[LDA] MgP2 (#33): mean electronic dielectric constant ε∞ = 7.880, n_avg (long-wavelength limit, mean over directions) = 2.807
[SOGGA] strontium hexafluorotitanate (SrTiF6) (#166): theoretical bandgap energy = 4.35 eV
[PBEsol] Sr2Cu3O5 (Cmmm): formation enthalpy = -1.54 eV/atom
[LDA+SOC] Li2TlPO4 (I-42m), -1.5% uniaxial strain along [100], other dimensions held: strain energy Es = 0.950 meV/atom, uniaxial tensile stress (negative in compression) = -1.753 GPa